* MnLi5N4 in Pmmn: r2SCAN electron DOS effective mass 1.8 m₀, electron effective density of states (Nc) at room temperature 6.1e+19 cm^-3, energy distance from the lowest conduction band to the next 0.11 eV, hole mass 1.5 m₀, density-of-states mass md* for holes 1.5 m₀, effective density of states in the valence band at room temperature 4.5e+19 cm^-3
* MgMn2S4 in I41/amd: r2SCAN Mn–S nearest-neighbor distance 2.36 angstrom, Mg–S nearest-neighbor distance 2.43 angstrom
* Mg2BaGe in P4/nmm: r2SCAN cell volume per atom 28.6 Å³ per atom
* CeGe2O6 in C2/c: HSE06 calculated E_gap 3.96 eV